Calculated properties

At the r²SCAN level, CuSrLiSiS4 (Pc) shows a volume of 21 Å³ per atom.
At the HSE level, Zn4H2SCl4 (I41/amd) shows a volume of 24 Å³ per atom.
According to r2SCAN+rVV10, In7Se2S7 (C2/m) has a volume of 23 Å³ per atom.
According to r2SCAN+rVV10, Ta2AcO6 (P4/mmm) has a volume of 14 Å³ per atom.